Crystal	Space group	Functional	Result
Sn3Ge3S3Te2Se	Cm	DFT (r2SCAN)	mean Te–neighbor distance (3 nearest neighbors) 2.836 Å; mean Se–neighbor distance (3 nearest neighbors) 2.606 Å
ZnGa2STe2Se	P1	DFT (r2SCAN)	mean Te–neighbor distance (3 nearest neighbors) 2.620 Å
triclinic As4TeSe3Cl4	P1, #1	rVV10	mean Te–neighbor distance (3 nearest neighbors) 2.778 Å
monoclinic Rb3Sc3Te4Se2	C2/m, #12	DFT (r2SCAN)	mean Te–neighbor distance (3 nearest neighbors) 2.971 Å; mean Se–neighbor distance (3 nearest neighbors) 2.755 Å
monoclinic Hf3TaS6Te2	C2/m, #12	r2SCAN+D3(BJ)	mean Te–neighbor distance (3 nearest neighbors) 2.845 Å
monoclinic BiSbSTeSe	Cm, #8	r2SCAN+D3(BJ)	mean Te–neighbor distance (3 nearest neighbors) 2.999 Å; mean Se–neighbor distance (3 nearest neighbors) 2.909 Å
monoclinic K2ScSbTeS3	Pm, #6	DFT (r2SCAN)	mean Te–neighbor distance (3 nearest neighbors) 2.951 Å; mean S–neighbor distance (3 nearest neighbors) 2.733 Å
triclinic Sn3STe3Se2	P1, #1	rVV10	mean Te–neighbor distance (3 nearest neighbors) 3.096 Å
Nb4Te5S3	Cm	r2SCAN+D3(BJ)	mean Te–neighbor distance (3 nearest neighbors) 2.802 Å; mean S–neighbor distance (3 nearest neighbors) 2.468 Å
triclinic Zr4S2TeSe5	P1, #1	r2SCAN+D3(BJ)	mean Te–neighbor distance (3 nearest neighbors) 2.891 Å
monoclinic Ag2In2Zr2TeSe5	Pm, #6	DFT (r2SCAN)	mean Te–neighbor distance (3 nearest neighbors) 2.969 Å; mean Se–neighbor distance (3 nearest neighbors) 2.702 Å
monoclinic Al4TeS3	Cm, #8	r2SCAN+D3(BJ)	mean Te–neighbor distance (3 nearest neighbors) 2.608 Å; mean S–neighbor distance (3 nearest neighbors) 2.336 Å